Crystal & System & Method & Remark & a$_{iso}$(²⁷Al) [MHz] & ²⁷Al anisotropic hyperfine constant b (A∥ = a + 2b) [MHz] \\
\hline
w-aluminum nitride & $\mathrm{Mg_{Al}}$-$\mathrm{Si_{Al}}$ complex, charge +1, spin 1/2, about C1 symmetry, nucleus: Al with 4 N at 1.89 to 1.90 Å, 2.87 Å from the atom with the most spin & HSE06 & rough, as it's sensitive to the k-mesh; the isotropic part lacks core polarization & 8.79 & 0.44 \\